substitutional nitrogen impurity (N_O) in an amorphous oxide of In and Ga in the atomic ratio 1:2, site: O, original coordination: 2 Ga (1.94, 1.97 Å) + 1 In (2.19 Å), Fermi level: CBM, reference states: ½N2 and ½O2 by r²SCAN (remark: a learned potential made the glass; not checked against measurements, and a related check on crystals missed; a single hole may be bound too weakly; one site in one model) -> E_form, charge state 0 4.71 eV
V_O + NH near the interface of a-SiO2 on a-InGaZnO4 (model no. 2), within non-crystalline SiO2, 1.7 Å from interface no. 1 by HSE (remark: one site in one model; the passivant doesn't stay bonded at the defect; this method missed its lab check) -> isotropic hyperfine coupling constant A_iso of the 14N nucleus with the most spin density, charge state +3 36.3 MHz
noncentrosymmetric orthorhombic Pca2₁ polymorph of Hf0.5Zr0.5O2, (111) epitaxial film, biaxial strain of +3%, alloy modelled by one Hf16Zr16O64 SQS, spatially uniform switching by oxygen transit through the metal planes, via Pbcm by LDA (remark: the same calculation in r2SCAN+rVV10 missed its lab check; real films switch at far lower fields) -> theoretical intrinsic coercivity from the steepest slope of the polarization-reversal path, forward 17.3 MV/cm, intrinsic coercive field from max. dE/dP along the path, backward switching 17.5 MV/cm
dissociation of adsorbed CH2NH2 into CHNH2* and H* on Al-terminated RuAl(100) by r2SCAN+rVV10//rev-vdW-DF2 (remark: the same calculation in rev-vdW-DF2 missed its lab check) -> activation energy (E_a) relative to the adsorbed reactant state 1.82 eV
yttrium-doped Hf0.5Zr0.5O2 in the polar Pca2_1 phase, Y on 6.25% of cation sites with compensating V_O on 1.56% of O sites, (001) film, +3% biaxial strain, one Hf15Zr15Y2O63 SQS by r2SCAN+rVV10 -> CN_eff(Y) 6.3, average bond distance of Y to its bonded neighbors 2.284 angstrom, CN_eff(Hf) 6.4, average bond distance of Hf to its bonded neighbors 2.143 angstrom, CN_eff(Zr) 6.3, average bond distance of Zr to its bonded neighbors 2.151 angstrom
*MoO(OH)Br2 + *H → *MoOBr2 + *H2O on Mo(111) by harmonic transition-state theory on r2SCAN+rVV10//rev-vdW-DF2 (remark: the same calculation in rev-vdW-DF2 missed its lab check on barriers; the barrier may be far too high, as the path may not begin at the reactant's lowest pose; only an estimate, as no saddle converged; further bonds break past the saddle) -> common logarithm of the rate constant of the forward reaction in s⁻¹ per site, at 200 °C and unit coverages -0.2, common logarithm of the rate constant of the forward reaction in s⁻¹ per site, at 300 °C and unit coverages 2.3, common logarithm of the rate constant of the forward reaction in s⁻¹ per site, at 400 °C and unit coverages 4.0, log10 of the backward rate constant in site⁻¹ s⁻¹ at 300 °C and unit coverages 10.6
Hf(NMe2)4 adsorbed on TiN(111), with a full layer of O in the places of the next N, associative (non-dissociative) adsorption at 0.68 nm⁻² by vdW-DF2 (remark: not checked against measurements; an idealized termination; a bond of the surface opens) -> energy of adsorption, negative when adsorption is favorable -2.24 eV
surface reaction Ir(CO)_ad → Ir_ad + CO_ad on IrSi(011) (Si-terminated, b < a < c axis convention) by harmonic transition-state theory on rev-vdW-DF2 (remark: this method missed its lab check on barriers) -> log10 of the rate constant of the forward reaction in s⁻¹ at 200 °C -3.3, log10 of the rate constant of the forward reaction in s⁻¹ at 300 °C -0.5, log10 of the rate constant of the forward reaction in s⁻¹ at 400 °C 1.4, log10 of the backward rate constant in site⁻¹ s⁻¹ at 300 °C and unit coverages 8.6
α-germanium, Ge(i) defect, at the measured lattice, charge +1, spin 1/2, about Cs symmetry, nucleus: Ge with 4 Ge at 2.41 to 2.44 Å, 7.33 Å from the atom with the most spin by DD-PBE0 on HSE06 geometries (remark: this charge is never the stable one) -> spin density integrated over the atom's Voronoi cell 0.027 electrons
a-HfO2 with an OH site density of 6.7 sites/nm², reaction O-H* + Hf(NMe2)4 → O-Hf(NMe2)3* + HNMe2 (Hf(NMe2)4 = tetrakis(dimethylamido)hafnium) at a full inhibitor layer of (diethylamino)trimethylsilane (bound by SiMe3(NEt2) + H* → SiC3H9* + C4H11N; 2.5 per nm²), lateral cell area: 1.19 nm² by r2SCAN+rVV10 (remark: not checked against measurements; one patch of a glass that a learned potential made; the top may be a constrained point on the way into the layer) -> ΔE_TS (vs. separated reactants) 0.75 eV, activation barrier from the adsorbed state 1.63 eV, shift of the transition-state energy by the inhibitor, inhibited less uninhibited surface, each at its best site 2.80 eV
[Ge(C4H3O6)(OH)3]²⁻(aq), trigonal bipyramidal, singlet, ligand bound by 1 alcohol O and 1 carboxyl O, protonated at alcohol O; ligand, in any protonation state: L-tartrate by B3LYP-D4/C-PCM with 12 explicit outer waters -> mean bond length from Ge to the ligand's alcohol O 1.816 Å, d_av(Ge–O_carboxyl) 2.027 angstrom, Ge–O(H) bond length (avg.) 1.820 angstrom, number of H-bonds donated to outer-shell waters 3, total number of HBs accepted from the outer solvating waters 11
BPSG with an atomic ratio B:P:Si = 3:2:14 (modeled as Si28B6P4O75), one H2 molecule, at rest in the lowest-energy site of one cell, centered 2.86 Å from the nearest atom of the pristine glass, shortest contact H–B 2.84 Å by r2SCAN+rVV10 (remark: the glass is a bond-switching model) -> guest harm. vib. freq. (highest, glass fixed) 4350 cm-1, 2nd highest harmonic normal-mode frequency of the gas species with the glass network fixed 330 cm-1, 3rd highest harmonic frequency of the guest (host atoms fixed) 240 cm-1, 4th highest harmonic frequency of the guest (host atoms fixed) 150 cm-1
bare Ru(0001), reaction RuCpEt(CO)2 → Ru(C5H5)Et(CO)* + CO* (RuCpEt(CO)2 = dicarbonyl(cyclopentadienyl)(ethyl)ruthenium) at a full inhibitor layer of acetylacetone (enol) (bound by Hacac → C5H7O2* + ½ H2; 2.5 per nm²), less one molecule per cell,, 1.57 nm² cell, gas at 10 Pa by transition-state theory on r2SCAN+rVV10 (remark: not checked against measurements; from a constrained structure, not a true saddle; the top may be a constrained point on the way into the layer; with estimated vibrations) -> log10 of the frequency factor for reaction of the adsorbed molecule in s⁻¹ at 250 °C 11.4, lg(k/s⁻¹) for the reaction starting from the adsorbed state, 250 °C 7.8
GaN (gallium mononitride) in P63mc, No. 186, WZ, [2-1-10] compression, other σ_ij = 0 by r²SCAN (remark: past the first instability in r2SCAN) -> transverse strain perpendicular to the loading direction and to [0001] at 26.8% compressive strain 8.1 %, transverse strain perpendicular to the loading direction and to [0001] at 27.4% compressive strain 8.5 %
indium-doped wurtzite GaN (8.33% of cation sites), stress-free, Ga44In4N48 SQS supercell, one configuration by r2SCAN+rVV10 (remark: this method missed its lab check) -> high-frequency dielectric constant perpendicular to the c axis 5.55, ε_∞ parallel to c 5.72
copper–antimony neutral-atom pair in isolation, lowest-lying state found, rV(r)/(Z_1Z_2) in atomic units by scalar-relativistic r2SCAN (remark: not checked against measurements) -> interatomic screening function at 1.3 Å separation 0.00237, interatomic screening function at 1.4 Å separation 0.00157, interatomic screening function at 1.5 Å separation 0.00102, interatomic screening function at 1.6 Å separation 0.000621, interatomic screening function at 1.8 Å separation 0.000139, interatomic screening function at 2 Å separation -0.000101
single N-for-O substitution in an amorphous oxide with cation composition In:Ga:Zn = 2:1:1, O site originally coordinated by four In atoms at 2.10, 2.17, 2.19 and 2.38 Å by HSE06 (relaxed in HSE06) (remark: a learned potential made the glass; not checked against measurements, and a related check on crystals missed; the RPA puts such levels lower in energy; one site in one model; includes a lasting rearrangement of the glass) -> (+/−) transition level below the conduction band 1.07 eV
non-crystalline In–Ga–Zn oxide with [In]:[Ga]:[Zn] = 4:1:1, O atom (bonded to 3 In and 1 Ga; 3.19 Å from the defect) at an O vacancy (charge +2; the missing O was bonded to 2 In, 1 Ga and 1 Zn; nearest metals Ga at 2.3 Å, In at 2.3 Å, In at 2.5 Å, Zn at 2.7 Å and In at 3.6 Å) by r²SCAN (remark: such values missed their lab check; a learned potential made the glass; includes a lasting rearrangement of the glass) -> ¹⁷O quadrupole coupling C_Q (eQV_zz/h) 3.86 MHz, asymmetry η_Q of the quadrupole coupling tensor 0.48
gas-phase dissociation ZrF3(NMe2) → ZrF2(NMe2) + F by B2GP-PLYP-D3(BJ)//ωB97X-D3(BJ) (remark: not checked against measurements) -> dissociation energy at 0 K 6.65 eV
bare cubic TaN(100), distorted, surface Ta atom (bonded to 5 N, and to N of the adsorbate; 0.5 Å below the adsorbate-free surface's top heavy atom) beside intact adsorbed pyridine, coverage 0.65 per nm² by r2SCAN ΔSCF on r2SCAN+rVV10 geometries (remark: its lab check passed, but had no case like this; the thin slab distorts; the surface is metastable, as it has a lower form; the slab is probably too thin, so it may be 0.4 eV off; its calibration, in a metal, may not carry over) -> E_B(Ta 4f7/2) (E_F = 0, calibrated to one experimental line) 24.03 eV
HF adsorbed on zinc-blende ZnS(110), with one H2S for each top Zn, a third of them split into SH and H, associative (non-dissociative) adsorption at 0.82 nm⁻² by rev-vdW-DF2//r2SCAN+rVV10 (remark: not checked against measurements; the surface is metastable, as it has a lower form) -> energy of adsorption, negative when adsorption is favorable -0.52 eV
a shorted capacitor of wurtzite Al0.75Sc0.25N (0001) between Hf(0001) electrodes, 8 cation planes thick, ordered alloy with zigzag chains of the rarer cation, hcp Hf strained to fit the film, single domain by PBEsol on r2SCAN+rVV10 geometries (remark: the same calculation in HSE06 missed its lab check; an interface reacted) -> n-type Schottky barrier with polarisation pointing away from the interface 0.79 eV, electron barrier height for polarization directed toward the interface 1.51 eV, hole barrier Φ_h at the interface with negative bound polarization charge 2.83 eV, hole SBH at the interface on the head side of the polarization vector 2.12 eV
low quartz (silicon(IV) oxide), N(O)-B(Si) complex, charge +1, spin 1/2, about C1 symmetry, nucleus: O with 2 Si at 1.59 to 1.62 Å, 3.57 Å from the atom with the most spin by r2SCAN on HSE06 geometries (remark: in a test radical the isotropic part was over 25% off the all-electron value) -> isotropic ¹⁷O HFCC -3.33 MHz, A_dip(¹⁷O) (A∥ = A_iso + 2A_dip) -3.63 MHz
a single Ir adatom at a close-packed step of W(110) by transition-state theory on PBEsol with r2SCAN+rVV10's prefactor (remark: the same calculation in r2SCAN+rVV10 missed its lab check on barriers) -> single-path rate of terrace migration by hopping at 25 °C 2.1e-05 s⁻¹, single-path rate of terrace migration by hopping at 100 °C 0.046 s⁻¹, single-path rate of terrace migration by hopping at 250 °C 300 s⁻¹, single-path rate of terrace migration by hopping at 400 °C 39000 s⁻¹